Simulation summary

compound & symmetry & case & functional & mean atomic volume [Å³ per atom] \\
\hline
Ga₂ZnSiAs₂P₂ & Fmm2 & - & SCAN+rVV10 & 20.6 \\
La6Sb3Se2S & C2/m & -3% uniaxial strain along [010] & CHGNet 0.3.0 (machine-learned potential) & 30.8 \\